DFT results

At the HSE level, interstitial K in Al7BN8 [Cm] (an ordered alloy) (remark: the guest may have taken a host atom's site) shows a distance from the K atom to its nearest neighbour, N (charge 0) of 2.39 Å.